DFT results

orthorhombic Mg<sub>2</sub>CdAsP (space group Pmm2) (uniaxially strained by -1.2% along [010]) was studied in DFT-PBEsol, where its E<sub>strain</sub> equals 0.930 meV atom⁻¹ and its tension-positive uniaxial stress equals -1.144 GPa.